Q: What does r²SCAN+rVV10 give for polar orthorhombic (Pca21) Hf0.5Zr0.5O2 with Ge on 6.25% of the cation sites and Ti on 6.25% of the cation sites (stress-free, one quasi-random Hf14Zr14Ge2Ti2O64 cell, uniform polarization reversal with oxygen crossing the cation planes, through Pbcm) (remark: not checked against measurements)?
A: The energy barrier for polarization reversal is 144.4 meV per formula unit, the energy of the switched state referenced to the as-built state, dopants staying on the same sites is 0.8 meV per formula unit and the Ps along c (ΔP/2) is 80.8 μC/cm².

Task: estimate the HSE06 on r²SCAN geometries result for an O atom (bonded to 2 In and 1 Zn; 3.05 Å from the defect) at an O vacancy with one H 3.0 Å away (charge -1; as H on metal; the missing O was bonded to 1 Ga and 2 Zn; the metals nearest to the vacant site are Ga at 1.6 Å, Zn at 1.7 Å, Zn at 2.0 Å, Zn at 3.0 Å and Zn at 3.2 Å) in amorphous mixed oxide of indium, gallium and zinc in the atomic proportions 5:1:3 (remark: such values missed their lab check; a learned potential made the glass; it may ionize in a larger cell; metals trap two of the electrons, and in HSE06 such forms are almost never as stable as charge +1).
Answer: C_Q (e²qQ/h) of ¹⁷O 5.92 MHz

Q: What does rev-vdW-DF2 give for the band of the twist of NH2 bonded to two Hf (mixed with the wag of NH2 bonded to two Hf; 2 modes per cell) at the reacting site before the step N-H* + MoO2Cl2 → N-MoO2Cl* + HCl on aminated monoclinic HfO2(001), with 3.8 bridging NH2 and 3.8 bridging OH per nm² (1.1 nm² cell) (remark: not checked against measurements)?
A: The integrated IR absorption intensity per cell, polarised along the surface normal is 2.8 km/mol.

Task: estimate the ωB97X-D3(BJ) result for the gas-phase abstraction Rh(acac)3 + CH3 → Rh(CH3C(O)CHC(CH2)O)(acac)2 + CH4 (acac: acetylacetonate).
Answer: change in entropy from reactants to products at 298 K and 1 bar 2.5 J/(mol K) and ΔZPE of reaction 4.9 kJ/mol

Task: estimate the r²SCAN on HSE06 geometries result for a C–La defect pair (C_{O}–La_{Zr}) in HfO4Zr (space group Pc) (polar orthorhombic phase, Hf and Zr in alternate (001) planes, charge 0, spin 1/2, on the O site with 1 Hf and 2 Zr at a mean 2.11 Å, about C1 symmetry, nucleus: O with 2 Hf at 2.05 to 2.15 Å and 1 Zr at 2.14 Å, 2.86 Å from the atom with the most spin) (remark: in a test radical the isotropic part was over 25% off the all-electron value).
Answer: Fermi contact hyperfine coupling a_iso of ¹⁷O -11.1 MHz and anisotropic part b of the ¹⁷O hyperfine interaction (A∥ = a_iso + 2b) -3.35 MHz

Task: estimate the optB88-vdW//rev-vdW-DF2 result for the reaction CH3OH* → CH3* + OH* on Ru(0001) precovered with 2.9 tmm per nm² (1.02 nm² cell, tmm: trimethylenemethane) (remark: not checked against measurements).
Answer: reaction energy with each species adsorbed separately -0.37 eV

Task: estimate the r²SCAN molecular dynamics result for one impact of a neutral 25 eV Ar atom on low-quartz SiO2(0001) with 9.7 geminal silanol groups per square nanometre (incident along the normal, on a line that passes 1.53 Å from O at the top and 1.77 Å from H 0.1 Å below the top, slab at 0 K) (remark: one trajectory, not a mean).
Answer: max. Ar depth relative to the highest host atom (positive below, negative above) 1.00 Å, closest approach d_min of the incident particle to any H atom 1.81 Å, closest approach d_min of the incident particle to any O atom 1.75 Å and closest approach d_min of the incident particle to any Si atom 1.92 Å

Task: estimate the optB88-vdW//rev-vdW-DF2 result for CH3O on CoSi2(110) with mixed Co/Si termination (1.21 nm² cell) (remark: not checked against measurements; the surface itself rearranges; at best metastable in rev-vdW-DF2; lies above a mixture of thinner and denser layers in rev-vdW-DF2).
Answer: integral formation energy per adsorbate at 11.5 nm⁻² coverage, vs. CH4(g), H2O(g) and H2(g) 0.65 eV

Task: estimate the harmonic transition-state theory on RPBE//rev-vdW-DF2 result for the reaction Ir(Me-amd)(CO)2* → Ir(CO)2* + Me-amd* on Ir(111) precovered with 11.2 Al per nm² (1.61 nm² cell, Me-amd: N,N'-dimethylacetamidinate) (remark: the surface itself rearranges; the search may have missed a lower arrangement of the layer; may be too fast, as any rise to the separated fragments isn't counted).
Answer: log10 of the fraction of gas-phase collisions with the surface that lead to reaction at 300 °C 0.0

Task: estimate the ωB97M-V/SMD//B3LYP-D4 result for the aqueous-phase oxidation of Si(GeH3)3-GeH3 (a model cluster for SiGe) with H2SO5 at the Si-Ge bond (3 further explicit waters, etchant at 1 mol/L, its parts already together, one-step oxidation) (remark: this method missed its lab check).
Answer: reactant-complex free energy at 25 °C, referenced to the free reactants 31.4 kJ/mol and relative Gibbs energy of the post-reaction complex (25 °C, separated reactants as zero) -390.4 kJ/mol

Task: estimate the PBEsol on r²SCAN+rVV10 geometries result for a freestanding (010)-oriented ZrO2 thin film 2 cation layers thick, cut from the ferroelectric orthorhombic Pca2_1 phase (polar axis c, bare) (remark: not checked against measurements; it may have no barrier to the lower form; only metastable).
Answer: specific surface energy (mean of both faces) 1.55 J m-2 and excess energy over the monoclinic bulk crystal (space group P21/c) 1351.2 meV per cation

Q: What does RPBE//r²SCAN+rVV10 give for the surface formed by adsorbing HBr on bare rutile GeO2(110) at an areal density of 3.7 nm⁻² (1.07 nm² cell) (remark: sensitive to the slab's thickness)?
A: The vacuum potential energy step change from the unmodified surface, relative to the deep-slab potential is -0.20 eV.

Task: estimate the optB88-vdW//rev-vdW-DF2 result for SiH3N(CH3)2(a) → SiH2N(CH3)2(a) + H(a) on Si-terminated t-MoSi2(112) predosed to a coverage of 19.4 Mo atoms/nm² (1.24 nm² cell) (remark: the same calculation in rev-vdW-DF2 missed its lab check on clean surfaces' barriers; the surface itself rearranges; the layer rearranges into a lower form than its reference; an adsorbed state may be short-lived; it may split as it lands; the barrier may be far too high, as the top wasn't joined to the reactant; no saddle, as the path falls straight to the products; further bonds break past the saddle).
Answer: maximum energy along the proposed reaction path, relative to the adsorbed reactant 0.55 eV

Task: estimate the PBEsol ΔSCF on r²SCAN+rVV10 geometries result for an N atom (in a molecule with no bond to the surface; bonded to H, C and Si; accepting an H bond from O) of intact adsorbed SiH2(NHtBu)2 on hydroxyl-terminated α-Al2O3(0001) at a bridging OH coverage of 15.3 nm⁻² (coverage 0.73 per nm²) (remark: its lab check passed, but had no case like this).
Answer: N 1s BE (vs. E_vac of the adsorbate-free surface, one-point calibration to experiment) 402.97 eV

Q: What does DFT (r2SCAN) give for interfacial diffusion of Zr at the Cu(111)/TaN(0001) coincidence interface with Ta-terminated WC-type TaN (matched at 4:3 surface cells, rotated by 30°, TaN strained by -0.6% and -0.6%) (remark: this method missed its lab check; an idealized interface)?
A: The diffusion barrier of the Zr_CuV_Cu pair along [-101] is 0.75 eV and the diffusion barrier of the Zr_CuV_Cu pair along [1-21] is 0.75 eV.

Task: estimate the r²SCAN on HSE06 geometries result for an Au–In defect pair (Au_{Si}–In_{Si}) in diamond cubic Si (space group Fd-3m) (charge -1, spin 1/2, about Cs symmetry, nucleus: Au with 3 Si at 2.35 to 2.39 Å and 1 In at 2.74 Å, part of the defect, 2.38 Å from the atom with the most spin).
Answer: Voronoi spin population of the atom 0.162 electrons

Task: estimate the DD-r²SCAN result for a Sc–vacancy defect pair (Sc_{Si}–V_{C}) in 4H-CSi (space group P63mc) (in its lowest form at each charge) (remark: the spin is unsure; not checked against measurements).
Answer: minimum principal component of the elastic dipole tensor, charge state -1, Fermi level at the valence band maximum (positive for expansion) -6.3 eV, elastic dipole tensor, middle principal component, q = -1, EF at VBM, positive if the defect expands the lattice 6.1 eV and highest elastic dipole principal value for the defect with charge -1, Fermi level at the top of the valence band (expansion positive) 21.9 eV

Q: What does DFT (r2SCAN) give for an In atom (bonded to 6 O; 3.71 Å from the defect) at interstitial H (charge -1; as a hydroxyl; nearest metals Zn at 2.5 Å, In at 2.7 Å, In at 2.9 Å, In at 2.9 Å and In at 3.1 Å) in non-crystalline In-Zn oxide of metal composition In:Zn = 5:1 (remark: such values missed their lab check, which had only other elements; a learned potential made the glass; it may ionize in a larger cell; metals trap two of the electrons, and in HSE06 such forms are almost never as stable as charge +1; includes a lasting rearrangement of the glass)?
A: The quadrupole coupling constant C_Q of ¹¹⁵In is 230 MHz and the asymmetry parameter η of the electric field gradient tensor is 0.27.

Q: What does DFT (r2SCAN) give for an O atom (bonded to 1 Ga and 2 Zn; 3.53 Å from the defect) at an O vacancy (charge +2; the missing O was bonded to 4 Zn; nearest metals Zn at 2.2 Å, Zn at 2.6 Å, Zn at 2.8 Å, Ga at 3.1 Å and Zn at 3.3 Å) in non-crystalline Ga-Zn oxide of metal composition Ga:Zn = 1:2 (remark: not checked against measurements; a learned potential made the glass; includes a lasting rearrangement of the glass; without the cell's charged background, about 0.2 eV higher per unit of positive charge; with the core hole its sign may differ)?
A: The initial-state oxygen 1s core-electron binding energy minus its mean value in the film without defects is -0.69 eV and the O 1s binding energy shift in the initial-state approximation, relative to the same atom without the defect is 0.08 eV.

Task: estimate the transition-state theory with Eckart tunneling on PBE0-D3(BJ)//ωB97X-D3(BJ) result for the metathesis reaction TiHBr3 + SiH4 → TiH2Br2 + SiH3Br in the gas phase (remark: not checked against measurements).
Answer: log₁₀ of the rate coefficient in cm³ molecule⁻¹ s⁻¹ at 100 °C in the high-pressure limit -24.8, log₁₀ of the rate coefficient in cm³ molecule⁻¹ s⁻¹ at 200 °C in the high-pressure limit -22.1, log₁₀ of the rate coefficient in cm³ molecule⁻¹ s⁻¹ at 300 °C in the high-pressure limit -20.4 and log₁₀ of the rate coefficient in cm³ molecule⁻¹ s⁻¹ at 400 °C in the high-pressure limit -19.3

Q: What does PBEsol on HSE06 geometries give for H at an interstitial site (H_{i}) in zircon-type O4SiZr (charge 0, spin 1/2, about C1 symmetry, nucleus: O with 1 Si at 1.61 Å and 2 Zr at 2.21 to 2.22 Å, 2.22 Å from the atom with the most spin) (remark: this charge is never the stable one)?
A: The Fermi contact hyperfine coupling a_iso of ¹⁷O is 5.62 MHz, the anisotropic part b of the ¹⁷O hyperfine interaction (A∥ = a_iso + 2b) is -0.56 MHz and the Voronoi spin population of the atom is 0.023 electrons.

Q: What does DFT (r2SCAN) give for a Ga vacancy with added H near the interface of Al2O3 on As-terminated In0.5Ga0.5As(001) (5.4 Å into the In0.5Ga0.5As from interface 1, the upper As-terminated (001) face of In0.5Ga0.5As against Al2O3) (remark: one site in one model; not checked against measurements)?
A: The binding energy of H relative to a free H atom (positive if bound), charge state -1 before and after binding is 2.84 eV and the binding energy of H relative to a free H atom (positive if bound), charge state -2 before and after binding is 3.02 eV.

Task: estimate the r²SCAN+rVV10 result for a single Au adatom on the bare wurtzite ZnO(10-10) surface.
Answer: nearest-neighbour distance to O at the preferred adsorption site 2.19 Å, elevation above the unadsorbed surface's outermost atom at the energetically lowest site 1.65 Å, atoms-in-molecules (AIM) charge at the lowest-energy site -0.04 e and adatom spin moment magnitude (Hirshfeld) at the preferred adsorption site 0.63 Bohr magnetons

Task: estimate the PBEsol on r²SCAN geometries result for vacancy-mediated migration of Os in CTa (space group Fm-3m) (on C's site, paired with a vacancy of C) (remark: not checked against measurements).
Answer: vacancy–solute binding energy, positive for attraction 0.12 eV

Q: What does ωB97M-V//ωB97X-D3(BJ) give for the reactant-side complex (gas-phase protolysis, InCl3 + HBr → InBrCl2 + HCl) (singlet) (remark: not checked against measurements)?
A: The 298 K enthalpy referenced to the isolated reactants is -33.0 kJ/mol.

Task: estimate the r²SCAN on r²SCAN+rVV10 geometries result for an N atom (in a molecule with no bond to the surface; bonded to 2 C and Ti; accepting an H bond from N; one of 4 alike) of intact adsorbed Ti(NMe2)4 on β-Si3N4(0001) surface with 6.0 NH2 and 6.0 NH groups per nm² (coverage 0.67 per nm²).
Answer: net Bader charge of the nitrogen atom in the ground state -1.26 e, Bader charge on core-ionised N, counting the hole's positive charge -1.19 e, number of electrons gained by the adsorbate on core-hole formation from Bader analysis, which overestimates the charge transfer 0.06 and peak-to-peak variation of the initial-state nitrogen 1s shift among like atoms 0.44 eV

Q: What does PBEsol on r²SCAN geometries give for substitutional Co on the N site (Co_{N}) in NTa (space group P-62m) (rich limits set by the pure elements or spontaneous vacancies, ignoring other compounds) (remark: not checked against measurements; may not be converged with the cell's size)?
A: The Co impurity formation energy in the Ta-rich limit, referenced to bulk Co is 3.68 eV and the Co impurity formation energy in the N-rich limit, referenced to bulk Co is 6.37 eV.

Q: What does rev-vdW-DF2//r²SCAN+rVV10 give for the reaction Y* + Hdmae(g) → Y(dmae)* + H* (on O) (dmae = 2-dimethylaminoethoxide) at a top Y atom (originally bonded to 5 O) on bare (111) facet of bixbyite-structured Y2O3 (1.94 nm² cell) (remark: not checked against measurements; a state may be metastable)?
A: The energy of reaction for ligand uptake is -2.74 eV.

Q: What does HISS give for an Al vacancy (V_{Al}) in rhombohedral AlLaO3 (space group R-3c) (net spin 2 μB at charge +1 and 1 μB at charge 0, in a metastable form at charge 0) (remark: the same atoms are lower as another defect; such values missed their lab check)?
A: The vertical emission energy for radiative electron capture at charge state +1 is 3.31 eV and the E_opt (vertical), hole photoionization to the valence band from charge +1 is 2.85 eV.

Task: estimate the HSE06 ΔSCF on r²SCAN geometries result for an In atom (neighbours O at 2.07, 2.12, 2.23, 2.39 and 2.39 Å; H at 1.77 Å; nearest metal In at 3.12 Å; 1.77 Å from the defect) at an O vacancy holding two H (charge 0; as two H on metals; the missing O was bonded to 3 In and 1 Ga; nearest metals In at 2.1 Å, Ga at 2.2 Å, In at 2.4 Å, In at 2.4 Å and Ga at 3.7 Å) in amorphous mixed oxide of indium, gallium and zinc in the atomic proportions 3:2:1 (remark: not checked against measurements; a learned potential made the glass).
Answer: In 3d XPS binding energy shift vs. the mean over In atoms in the defect-free film -0.21 eV

Q: What does rev-vdW-DF2 give for Ni(Me-amd)2 adsorbed on Al/Ni-terminated NiAl(110) precovered with 4.9 CN per nm² (1.64 nm² cell, Me-amd: N,N'-dimethylacetamidinate)?
A: The net atoms-in-molecules (AIM) charge of the adsorbate is -1.29 e and the work function shift upon adsorption is -1.22 eV.

Q: What does PBEsol on HSE06 geometries give for a N–O defect pair (N_{C}–O_{C}) in cubic diamond (C) (charge 0, spin 1/2, about Cs symmetry, nucleus: N with 3 C at 1.44 to 1.46 Å, part of the defect, 2.98 Å from the atom with the most spin)?
A: The ¹⁴N Fermi contact hyperfine constant is 5.22 MHz, the ¹⁴N anisotropic hyperfine constant b (A∥ = a + 2b) is 0.61 MHz, the ¹⁴N quadrupole coupling constant e²qQ/h is -7.55 MHz and the Voronoi spin population of the atom is 0.009 electrons.